Simulation summary

VW2Se4Te2 in P3m1, trigonal
functional: r2SCAN+rVV10
net spin moment: 0.11 μ_B/atom

MnPdPtNi in Pmmm, orthorhombic
functional: TPSS
net spin moment: 1.23 μ_B/atom

VFe2Pd6 in Fmmm, orthorhombic
functional: BEEF-vdW
remark: doubtful
net spin moment: 0.58 μ_B/atom

TaRuFe2 in P4/mmm, tetragonal
functional: LDA
net spin moment: 0.42 μ_B/atom

TaTi2O6 in P-31m, P-31m order with 67% unlike pairs
functional: r²SCAN
net spin moment: 0.11 μ_B/atom

CeOF in P63/mmc
functional: r²SCAN
net spin moment: 0.33 μ_B/atom

Bi3RuFe2O9 in C2/m, monoclinic
functional: GGA-PBEsol
net spin moment: 0.45 μ_B/atom

Ta2MnPd9 in I4/mmm, tetragonal, +1.2% uniaxial deformation along [100]
functional: r²SCAN
remark: not the ground state
net spin moment: 0.42 μ_B/atom